DFT results

## AlF/Ir(100), slab area 1.19 × 10⁻¹⁴ cm² per cell
rev-vdW-DF2 results
remark: not checked against measurements
mean adsorption energy per adsorbate (negative if bound) (0.8 per nm²): -4.01 eV
mean adsorption energy per adsorbate (negative if bound) (3.4 per nm²): -4.22 eV
mean adsorption energy per adsorbate (negative if bound) (6.7 per nm²): -4.23 eV
mean adsorption energy per adsorbate (negative if bound) (8.4 per nm²): -4.15 eV
mean adsorption energy per adsorbate (negative if bound) (10.1 per nm²): -4.05 eV
mean adsorption energy per adsorbate (negative if bound) (11.8 per nm²): -3.90 eV